First-principles data

monoclinic SnIn2Rh2 (space group P21/m); r²SCAN; cell volume per atom: 19.2 Å3/atom
orthorhombic IrRu7O16 (space group Immm), (100) surface plane; r²SCAN; work function: 5.66 eV
orthorhombic inverse perovskite Ca3SiO (space group Pnma), (001) surface plane; r²SCAN+rVV10; ionization potential (IP): 1.98 eV
monoclinic RhMnTe4 (space group P21/c); r²SCAN; crystal density: 7.54 g/cc; energy relative to the most stable decomposition products: 71 meV atom⁻¹; cohesion energy: 3.33 eV/atom; DOS at the Fermi level: 0.60 per eV per atom
trigonal WTa8 (space group P-31m); r²SCAN+rVV10; net spin moment: 0.00 μ_B/atom
NaNb3N4 (space group P-3m1); r²SCAN; compression modulus: 199 GPa
tetragonal Hf12N13 (space group I4/m); r²SCAN; calculated Eg: 0.00 eV
hexagonal TaKSe2 (space group P63/mmc); r²SCAN+rVV10; cell volume per atom: 22.3 Å3/atom
trigonal Al4Zn2Au3Pt3 (space group P-3m1); revTPSS; cell volume per atom: 14.9 Å3/atom
tetragonal W18Ta4AsP (space group P4mm); r²SCAN; net spin moment: 0.00 μ_B/atom
rhombohedral La3Ge5 (space group R32); r²SCAN; net spin moment: 0.00 μ_B/atom
orthorhombic Fe9Mn3Si4 (space group Amm2); r²SCAN; shear modulus G: 86 GPa; Young's modulus (Y): 212 GPa
ZnB4O7 (space group Cmcm); DD-r²SCANH with spin-orbit coupling; energy by which the lowest direct gap exceeds the band gap with the DD-r2SCANH functional: 0.20 eV
monoclinic GaInCuO4 (space group P2/m), (001) surface plane; r²SCAN; specific surface energy: 0.95 J m⁻²
monoclinic LaCaLiTeO6 (space group Pc); HSE; calculated minimum direct band gap: 5.81 eV
cubic Ti3Mn2O8 (space group P4332); HSE; formation enthalpy: -2.85 eV/atom
KSc15B24 (space group P-62m); r²SCAN+rVV10; formation enthalpy: -0.75 eV/atom
orthorhombic PdO2 (space group Pnma); r²SCAN+rVV10; compression modulus: 109 GPa
trigonal AlMgSi2Te6 (space group P312); r²SCAN; formation enthalpy: -0.35 eV/atom
monoclinic PbGe6O14 (space group C2/m); HSE; calculated Eg: 2.72 eV
IrOsSbTeS2 (space group Pca21); r²SCAN+rVV10; compression modulus: 164 GPa
monoclinic Au3Mg4Rb3Sb2O12 (space group C2/m); r²SCAN; formation enthalpy: -1.78 eV/atom
Sr2LaCu2O7 (space group I4/mmm), neutral O vacancy, O-rich; r²SCAN; E_f: 0.28 eV
monoclinic Zr4O6(OH)4·H2O (space group C2/c); r²SCAN; compression modulus: 74 GPa
CeCo2P2 (space group I4/mmm); r²SCAN; compression modulus: 138 GPa
GeSeS (space group C2/c); an optimally tuned hybrid (PBE-based, with a spin-orbit correction); calculated difference between the minimum direct gap and the fundamental gap with the optimally tuned hybrid functional: 0.21 eV
trigonal Zn2MgAs2 (space group P-3m1); HSE; net spin moment: 0.00 μ_B/atom
triclinic ZnLiNaB2O5 (space group P-1); r²SCAN; cell volume per atom: 11.2 Å3/atom
rhombohedral IrSr3O6 (space group R-3c); r²SCAN; maximum on-site magnetic moment: 1.14 μ_B; magnetization: 0.00 T; energy advantage of parallel spin alignment over the best alternative arrangement: -34 meV per magnetic atom
trigonal GaNi12Te20Cl3 (space group P-3m1); vdW-DF-cx; calculated Eg: 0.00 eV
orthorhombic Hf6NTe2 (space group P21212); r²SCAN; formation enthalpy: -0.84 eV/atom
rhombohedral Ir3S8 (space group R-3); r²SCAN; formation enthalpy: -0.44 eV/atom